Calculations on the (11-20) facet of CaIn<sub>2</sub>SnO<sub>6</sub> (space group R3, no. 146) (O-terminated, with O and O beneath, from the bulk band edges) with HSE06 yield an electron affinity of 4.71 eV.
Calculations on the (110) surface of MgCdZn2O4 (space group I-42m) (ending in O over 2 Zn, from the bulk band edges) with HSE06 yield an electron affinity of 4.73 eV.